{"formula": "NaNbO₃ (perovskite)", "case": "stress-free, space group Cc", "xc": "r²SCAN+rVV10", "remark": "not checked against measurements; functionals give different space groups", "fractional contribution of oxygen to the valence band edge": 0.98, "relative contribution of Nb orbitals to the CB edge": 0.85, "relative contribution of O orbitals to the CB edge": 0.15}
{"formula": "CN adsorbed on IrSi(011) with Si termination (axes b < a < c)", "case": "cell cross-section 1.57 nm^2", "xc": "rev-vdW-DF2", "remark": "not checked against measurements", "average formation energy ΔE_form per adsorbed species at 0.6 adsorbates/nm², with gaseous CH₄, NH₃ and H₂ as references [eV]": 2.37, "average formation energy ΔE_form per adsorbed species at 2.5 adsorbates/nm², with gaseous CH₄, NH₃ and H₂ as references [eV]": 2.34, "average formation energy ΔE_form per adsorbed species at 5.1 adsorbates/nm², with gaseous CH₄, NH₃ and H₂ as references [eV]": 2.41, "average formation energy ΔE_form per adsorbed species at 10.2 adsorbates/nm², with gaseous CH₄, NH₃ and H₂ as references [eV]": 2.74}
{"formula": "amorphous InGaZnO4", "case": "O atom (bonded to 3 In and 1 Ga; 3.86 Å from the defect) at interstitial H (charge +1; as a hydroxyl; nearest metals Ga at 2.5 Å, In at 2.7 Å, In at 2.8 Å, Ga at 3.1 Å and In at 3.1 Å)", "xc": "r2SCAN meta-GGA", "remark": "such values missed their lab check; a learned potential made the glass", "¹⁷O C_Q [MHz]": 1.79, "electric-field-gradient (EFG) asymmetry η": 0.40}
{"formula": "undercoordinated Si atom with three Si neighbours near the interface of a ZrO₂/SiO₂ stack on Si(001)", "case": "0.6 Å inside the Si from interface 1, where its top (001) surface meets SiO₂", "xc": "HISS", "remark": "one site in one model; the same calculation in HSE06 failed its lab check", "E(+1/0) − EV, with EV of Si [eV]": 0.07, "E(0/-1) − EV, with EV of Si [eV]": 1.16}
{"formula": "H-terminated Si(100)-(2×1) (one H per dimer atom)", "case": "band of the antisymmetric C-H stretch of CH3 bonded to C (2 modes per cell) at the reacting site after the step Si-H* + Hf(NEtMe)4 → Si-NEtMe* + HfH(NEtMe)3, supercell cross-section 1.2 nm²", "xc": "DFT (PBEsol)", "remark": "the product may have lower forms", "intensity-weighted band center in the harmonic approximation [1/cm]": 3031}
{"formula": "pristine Pt(111)", "case": "ordered monolayer of the thiol C12H26S (R-SH → RS* + ½ H2, R = dodecyl)", "xc": "optB88-vdW on rev-vdW-DF2 geometries", "remark": "not checked against measurements; a small difference, which magnifies errors", "reaction energy per additional molecule as coverage goes from 3.75 to 4.28 nm⁻² (negative if favourable) [eV]": -2.4, "reaction energy per additional molecule as coverage goes from 4.28 to 5.00 nm⁻² (negative if favourable) [eV]": -1.8}
{"formula": "Ga-doped tetragonal (P42/nmc) Hf₀.₅Zr₀.₅O₂ with Ga on 6.25% of cation sites and compensating vacancies on 1.56% of O sites", "case": "lattice-matched to the polar phase's (111) plane under 0% biaxial strain, own minimum-energy orientation, cation disorder from a single Hf₁₅Zr₁₅Ga₂O₆₃ SQS", "xc": "HSE06 on r²SCAN+rVV10 geometries", "remark": "not checked against measurements; the tetragonal cell is distorted, and is tetragonal only on average", "highest occupied electronic level measured from that of the polar Pca2_1 film, with energies lined up at the anions [eV]": -0.13, "conduction band minimum relative to that of the polar Pca21 film (aligned at the anions) [eV]": 0.52}
{"formula": "amorphous Al2O3 between W(110) electrodes with 6.2 more O per nm²", "case": "model's only W atom bonded to ten W and one O in the electrode in a stack", "xc": "PBEsol on r²SCAN geometries", "remark": "atoms' shifts narrowly missed their lab check; one small model of the interface; the stack has a lower, rebuilt form", "W 4f binding-energy shift in the initial-state approximation with respect to the mean peak position in the electrode interior [eV]": 0.19}
{"formula": "interstitial H in amorphous In-Ga-Zn-O with an In:Ga:Zn atomic ratio of 5:1:6", "case": "charge -1, with H bonded to Zn at 1.63 Å, Zn at 1.86 Å, In at 2.01 Å, Zn at 2.16 Å, and 2.38 Å from the nearest O", "xc": "r2SCAN meta-GGA", "remark": "a learned potential made the glass; this method's wavenumbers just missed their lab check", "frequency of the highest harmonic H mode [1/cm]": 1605, "Bader atomic charge of H [e]": -0.47}
{"formula": "pristine α-Al₂O₃(0001)", "case": "N atom (bonded to 2 H and C, and to Al of the surface) of intact adsorbed aniline, 0.73 nm⁻² coverage", "xc": "HSE06 ΔSCF on r²SCAN+rVV10 geometries", "remark": "not checked against measurements", "N 1s XPS chemical shift vs. N bonded to 2 H and C in gas-phase aniline (C6H5NH2) [eV]": 1.75}
{"formula": "appearance of Cl⁺ from gaseous CoHCl₂ under electron impact (co-products: CoHCl + 2 e⁻)", "xc": "B2GP-PLYP-D3(BJ)//ωB97X-D3(BJ)", "remark": "not checked against measurements; spin-contaminated", "thermodynamic energy threshold E_thr at 0 K [eV]": 15.25}
{"formula": "activated complex through which CH₃OH oxidatively adds to W(CO)₅ in the gas phase to yield WH(CH₃O)(CO)₅", "case": "on the singlet potential energy surface", "xc": "ωB97X-D3(BJ)", "O···H separation in the bond undergoing cleavage [Å]": 1.56, "Mayer bond order of the breaking O–H bond": 0.20, "r_W–O (forming bond) [Å]": 2.18, "MBO of the forming W–O bond": 0.54, "r_W–H (forming bond) [Å]": 1.74, "MBO of the forming W–H bond": 0.53}